Calculated properties

[RPBE//r2SCAN+rVV10] hydroxylated m-ZrO2(-111), OH_br density = 4.5 nm⁻² (br = bridging), reaction O-H* + TaCl5 → O-TaCl4* + HCl (first ligand exchange), cell cross-section 1.33 nm² parallel to the surface (remark: not checked against measurements): net reaction energy including product desorption, from separated reactants to separated products = -0.89 eV, E(separated products, best site found) − E(separated reactants) = -0.82 eV
[RPBE//rev-vdW-DF2] CCHCHCHC* → CHCHC* + CHC* on the Al/Cu-terminated θ-CuAl2(101) surface (remark: not checked against measurements): energy of reaction with all species adsorbed separately = 0.52 eV
[r2SCAN+rVV10//rev-vdW-DF2] SiH2I2* → SiH2I* + I* step on PtSi(011) with Si termination, axes b < a < c, and 17.7 Pt per nm² preadsorbed, 1.58 nm² of surface per periodic cell (remark: not checked against measurements; an adsorbed state may be short-lived; it may split as it lands; the surface itself rearranges): energy of reaction with all species adsorbed separately = -1.55 eV
[rev-vdW-DF2//r2SCAN+rVV10] H:InP(001)-2×2, reaction SiH4(g) + H* → SiH3* + H2(g) (exchange with a surface group; the molecule's H atom bonds to the surface group's H atom, and the rest of the molecule stays on the surface) at a surface P atom, one H atom per surface dimer, 1.39 nm² supercell (remark: not checked against measurements): net reaction energy including product desorption, from separated reactants to separated products = -0.15 eV, E(separated products, best site found) − E(separated reactants) = -0.35 eV, reaction energy ΔE, separated reactants → adsorbed products (before desorption) = -0.19 eV
[r2SCAN+rVV10] adsorbate-free Cu(111), reaction Pt(MeCp)Me3 → Pt(MeCp)Me2* + Me* (dissociative adsorption), cell cross-section 0.88 nm² parallel to the surface (remark: not checked against measurements; other bonds change too): energy change on going from the separated reactants to the product = -2.12 eV
[HSE06-D3(BJ)//r2SCAN+rVV10 with a CCSD(T) cluster correction] Si(100) 2×1 with both atoms of every dimer bearing one F, etch step Cl(g) → Cl (on the site's own Si), with the surface's Si-Si parted (the first reaction of Cl• near the Si-Si dimer bond of (*Si)2(*SiF)SiF), simulation cell with a 1.18 nm² cross-section parallel to the surface (remark: not checked against measurements; the path was followed in a higher electronic state; without the halogen atom's spin-orbit coupling): energy change from the separated reactants to the product = -1.62 eV
[RPBE//rev-vdW-DF2] decomposition of surface-bound CCCHCHCO to surface-bound CCHCHCC and oxygen adatom on Ir(100) (remark: not checked against measurements): energy of reaction with all species adsorbed separately = 0.46 eV
[RPBE//r2SCAN+rVV10] adsorbate-free Rh(111), reaction CCTBA → CO* + C11H10Co2O5* (dissociative adsorption), cell cross-section 0.99 nm² parallel to the surface (remark: not checked against measurements; its electronic state is in doubt; other bonds change too; r2SCAN+rVV10's magnetism here may be an artefact): energy change on going from the separated reactants to the product = -2.49 eV
[optB88-vdW//rev-vdW-DF2] elementary step BH2N(C(CH3)(NCH3))(CH3)* → BH2* + Me-amd* on the (0001) surface of cobalt, Me-amd: N,N'-dimethylacetamidinate (remark: not checked against measurements; a lower, chelated state may have been missed): energy of reaction with all species adsorbed separately = 0.70 eV
[rev-vdW-DF2] reaction Sc(N(CH3)2)2* + H* → Sc(N(CH3)2)* + HN(CH3)2* on Sc/Si-terminated ScSi(010) (axes c < a < b) (remark: this method puts whole depositions too far uphill): energy of reaction with all species adsorbed separately = 1.34 eV
[r2SCAN on r2SCAN+rVV10 geometries] hydrogenated amorphous silicon, with 10% H (modelled as H12Si108), reaction Si-H + H2S → Si-SH + H2 of one molecule with one Si-H bond, at one 1.49 Å bond picked as typical, with the attacked Si bonded to 1 H and 3 Si, and the leaving H to 1 Si (remark: the same calculation in r2SCAN+rVV10 missed its lab check on reaction energies; a learned potential made the glass; some cells of the glass have a lower form): E_products − E_reactants (free molecule and empty glass as reactants, byproduct removed to the gas phase) = 0.58 eV
[rev-vdW-DF2//r2SCAN+rVV10] otherwise clean Si(111)-2×2 with adatoms, reaction Br* + H* → HBr(g) (recombinative desorption) at an adatom and the nearest rest atom (Ge-Br and Ge-H), calculated in a cell of 1.54 square nanometers (remark: not checked against measurements): reaction energy ΔE with the products at infinite separation = 1.58 eV
[RPBE//rev-vdW-DF2] the reaction Ni(iPr-amd)2* → Ni(CH3CH(CH2)NC(CH3)NCH(CH3)CH3)(iPr-amd)* + H* on Ni/Si-terminated NiSi(010) (axes b < a < c), iPr-amd: N,N'-diisopropylacetamidinate (remark: this method puts whole depositions too far uphill; the surface itself rearranges; may include a sideways shift of the top layer, which this method favours): energy of reaction with all species adsorbed separately = -1.18 eV
[PBE0-D3(BJ) on r2SCAN+rVV10 geometries] Si32P4O74 supercell representing PSG with Si/P = 8, reaction P-O + CH3OH → P-OCH3 + H-O of one molecule with one P-O bond, avg. over 3 typical bond sites (remark: the same calculation in r2SCAN+rVV10 missed its lab check on reaction energies; the glass is a bond-switching model; at some sites the search may have missed a lower form): product-state energy with the free molecule plus empty glass as the zero of energy (negative = more stable) = 0.42 eV
[r2SCAN+rVV10] glassy HfSiO4, reaction Si-O + HCl → Si-Cl + H-O of one molecule with one Si-O bond, for cleavage of an individual 1.61 Å Si–O bond chosen for a low-lying transition state, target Si bearing 4 O, departing O shared by 1 Si and 1 Hf, bridging angle 109° (remark: this method missed its lab check on reaction energies; a learned potential made the glass; other bonds change too; the search is unsure in glasses with a metal; the molecule splits at another bond first; the attacked bond doesn't fully break): product-state energy with the free molecule plus empty glass as the zero of energy (negative = more stable) = -0.01 eV
[rev-vdW-DF2] reaction TiCp2* + H* → Ti(Cp)* + CpH* on Si-terminated C49-TiSi2(021) (axes a < c < b) (remark: this method puts whole depositions too far uphill; the surface itself rearranges): energy of reaction with all species adsorbed separately = -0.70 eV
[optB88-vdW//rev-vdW-DF2] HCOOH* dissociation to HCOO* + H* on CO/Mo(110) with 7.1 CO species/nm², 1.12 nm² of surface per periodic cell (remark: not checked against measurements): energy of reaction with all species adsorbed separately = -0.89 eV
[HSE06-D3(BJ)//r2SCAN+rVV10 with a ωB97M-V cluster correction] H-saturated diamond(111) surface with each top C bearing one H, etch step (*C)3CH + Br(g) → (*C)3C• + HBr(g) (Br• taking H), simulation cell with a 0.88 nm² cross-section parallel to the surface (remark: not checked against measurements; without the halogen atom's spin-orbit coupling): reaction energy ΔE = E(separated products) − E(separated reactants) = 0.70 eV
[r2SCAN+rVV10] α-cristobalite SiO2(101) surface with 4.9 single silanol groups/nm², reaction O-SiHCl2* + OH → O-SiCl2(OH)* + H (ligand's substitution by a radical; following O-H* + SiHCl3 → O-SiHCl2* + HCl; the grafted Si is bonded to one O of the surface), calculated in a cell of 1.63 square nanometers (remark: not checked against measurements): reaction energy after byproduct desorption, relative to the separated reactants = -1.93 eV
[r2SCAN+rVV10//rev-vdW-DF2] formation of Mo(NH2)(PF3)4* and H* from Mo(NH3)(PF3)4* on the Mo/N-terminated β-Mo2N(001) slab (remark: this method puts whole depositions too far uphill): energy of reaction with all species adsorbed separately = -1.93 eV
[RPBE//rev-vdW-DF2] CHCHCCHC* → CHCHCCH* + C* over the Mo/Si-terminated tetragonal MoSi2(110) surface (remark: not checked against measurements): energy of reaction with all species adsorbed separately = 0.01 eV
[RPBE//rev-vdW-DF2] Si2H6* dissociation to 2 SiH3* on the Si-terminated (112) surface of tetragonal WSi2 with 16.9 F adatoms per nm², 1.24 nm² of surface per periodic cell (remark: not checked against measurements; the surface itself rearranges; the layer rearranges into a lower form than its reference; the layer rearranges into a higher form than its reference, and a lower one may exist; the layer has a lower arrangement that the search missed; may include a further rebuilding of the surface): energy of reaction with all species adsorbed separately = 1.87 eV
[rev-vdW-DF2 on r2SCAN+rVV10 geometries] glassy Al2SiO5, reaction Si-O + HCl → Si-Cl + H-O of one molecule with one Si-O bond, avg. over 3 typical bond sites (remark: the same calculation in r2SCAN+rVV10 missed its lab check on reaction energies; a learned potential made the glass; the search is unsure in glasses with a metal; many such bonds gave no path; at some sites it includes a lasting rearrangement of the glass): product-state energy with the free molecule plus empty glass as the zero of energy (negative = more stable) = 1.60 eV
[r2SCAN on r2SCAN+rVV10 geometries] glassy HfAl2O5, reaction Al-O + H2 → Al-H + H-O of one molecule with one Al-O bond, attack at Al 4-fold coordinated by O, leaving O 3-fold coordinated by Al at 116° and 125° to the reacting bond, one 1.73 Å bond chosen for low product energy (remark: the same calculation in r2SCAN+rVV10 missed its lab check on reaction energies; a learned potential made the glass; other bonds change too; the search is unsure in glasses with a metal; the attacked bond doesn't fully break): product-state energy with the free molecule plus empty glass as the zero of energy (negative = more stable) = 0.73 eV